Simulation summary

At the HSE level, Sc incorporated on the Si sublattice in 3C-SiC (space group F-43m) (3C polytype, charge 0, spin 1/2, about C3v symmetry, nucleus: Sc with 4 C at 2.10 to 2.17 Å, part of the defect, 2.17 Å from the atom with the most spin) (remark: not checked against measurements) shows a quadrupole coupling eQVzz/h of ⁴⁵Sc of -17.9 MHz and a field-gradient asymmetry η of 0.00. According to DD-PBE0 on HSE06 geometries, C incorporated on the O sublattice adjacent to Sc incorporated on the Hf sublattice in HfZrO4 (space group Pc) (polar orthorhombic phase, Hf and Zr in alternate (001) planes, charge +2, spin 1/2, on the O site with 1 Hf and 2 Zr at a mean 2.11 Å, about C1 symmetry, nucleus: Sc with 6 O at 2.04 to 2.17 Å and 1 C at 2.26 Å, part of the defect, 2.26 Å from the atom with the most spin) (remark: not checked against measurements) has a quadrupole coupling eQVzz/h of ⁴⁵Sc of 20.6 MHz.